DFT results

1. Ti3Rh2Au in P4/mmm: HSE03 mean density of states in a window of roughly ±0.4 eV centred on E_F 0.558 states/eV per atom, degree of spin polarisation around E_F 4.33 %, largest on-site spin moment 0.992 μ_B
2. AlCr4W in F-43m, V_{W}[0] defect, 24-atom cell: HISS mean density of states in a window of roughly ±0.4 eV centred on E_F 0.463 states/eV per atom
3. WV2 in Fd-3m, Vac_{W}[0] defect, 24-atom cell: HSE06 hybrid DFT mean density of states in a window of roughly ±0.4 eV centred on E_F 0.613 states/eV per atom
4. MoAl5 in P6322: HSEsol mean density of states in a window of roughly ±0.4 eV centred on E_F 0.158 states/eV per atom
5. Zr2Nb2WC5 in Cm, neutral W-on-Nb antisite (site 2 of 2), 30-atom cell: TM mean density of states in a window of roughly ±0.4 eV centred on E_F 0.311 states/eV per atom
6. Mg3Pt3In2 in P63/mcm, neutral Mg-on-In antisite, 32-atom cell: r2SCAN-L mean density of states in a window of roughly ±0.4 eV centred on E_F 0.364 states/eV per atom
7. Zn2Zr3Sc2 in R3m, V_{Zn}[0] defect (next to 4 Sc, 3 Zn and 4 Zr), 28-atom cell: r2SCAN meta-GGA mean density of states in a window of roughly ±0.4 eV centred on E_F 0.741 states/eV per atom
8. YCo3Ga2 in P6/mmm: HSE12 mean density of states in a window of roughly ±0.4 eV centred on E_F 0.282 states/eV per atom, degree of spin polarisation around E_F -3.33 %, largest on-site spin moment 1.992 μ_B
9. NiSrSiN in P4/nmm, As_{N} defect, 1 in 8: DFT-LDA mean density of states in a window of roughly ±0.4 eV centred on E_F 0.377 states/eV per atom
10. ordered Hf0.5Ti0.5NiCuGa in P-4m2, V_{Ti}[0] defect, 32-atom cell: r2SCAN+SOC mean density of states in a window of roughly ±0.4 eV centred on E_F 0.466 states/eV per atom
11. SnPd5Ge in P4/mmm, V_{Pd}[0] defect (11-fold site), 28-atom cell: r2SCAN meta-GGA mean density of states in a window of roughly ±0.4 eV centred on E_F 0.238 states/eV per atom
12. AlPtHf in P-62c: TASK mean density of states in a window of roughly ±0.4 eV centred on E_F 0.316 states/eV per atom
13. ZnIrY in P31m, Y_{i}[0] defect, 27-atom cell: r2SCAN meta-GGA (remark: doubtful: a label or description may not fit the structure that was computed) mean density of states in a window of roughly ±0.4 eV centred on E_F 0.507 states/eV per atom
14. Al in I4/mmm: HLE17 (remark: doubtful) mean density of states in a window of roughly ±0.4 eV centred on E_F 0.380 states/eV per atom
15. Co2FeScSb2 in Pmn21: DFT (PBEsol) mean density of states in a window of roughly ±0.4 eV centred on E_F 0.506 states/eV per atom, degree of spin polarisation around E_F 40.05 %, largest on-site spin moment 2.696 μ_B
16. Sn4IrPd3La2 in C222, Zn_{Pd} defect (4-fold site), 1 in 9: optB88-vdW mean density of states in a window of roughly ±0.4 eV centred on E_F 0.577 states/eV per atom